DFT results

When LaRhIrGe2 (#129) is calculated with r²SCAN, the ⟨V_Bader⟩(La) is 20.4 Å3, the ⟨V_Bader⟩(Rh) is 19.5 Å3, the ⟨V_Bader⟩(Ir) is 22.9 Å3 and the ⟨V_Bader⟩(Ge) is 15.4 Å3.

We ran r²SCAN on Cs2U4Nb4O23 (#8) and found that its ⟨V_Bader⟩(Cs) is 37.1 Å3, its ⟨V_Bader⟩(U) is 14.4 Å3, its ⟨V_Bader⟩(Nb) is 9.8 Å3 and its ⟨V_Bader⟩(O) is 16.6 Å3.

When Rb2TcCl4F2 (C2/m) is calculated with r²SCAN+rVV10, the ⟨V_Bader⟩(Rb) is 26.1 Å3, the ⟨V_Bader⟩(Tc) is 11.7 Å3, the ⟨V_Bader⟩(Cl) is 28.7 Å3 and the ⟨V_Bader⟩(F) is 16.1 Å3.

We ran r²SCAN+rVV10 on WMoSe3S (#156) and found that its ⟨V_Bader⟩(W) is 13.6 Å3, its ⟨V_Bader⟩(Mo) is 13.6 Å3, its ⟨V_Bader⟩(Se) is 23.6 Å3 and its ⟨V_Bader⟩(S) is 21.8 Å3.